Al₂RuZr₆ (213̄1) (space group P6̄2m, hexagonal) was studied in r2SCAN, where its surface energy equals 1.88 J/m2. Within r2SCAN, TaKO₂ (space group R3m, rhombohedral) is found to have a volume of 12.6 Å³/atom. Within r2SCAN, PbPtTi (space group F4̄3m, cubic) is found to have a density of 12.00 g/cm³ and a cohesive energy of 5.02 eV/atom. Within a photodiode's simulation (drift-diffusion from r²SCAN and HSE06, with an input set by hand), Al₄MgSrC₄ (space group P2/m, monoclinic) (wavelength: 405, thickness: 400, diameter: 20, bias: 0.8, gap: HSE06, bands: semilocal, shift: 0.15) (remark: with an input set by hand) is found to have a photodiode bandwidth of 12.34 GHz, a quantum efficiency at 405 nm of 74 %, a bandwidth-efficiency product of 9.17 GHz and a saturation current density of 6251.4 A/cm².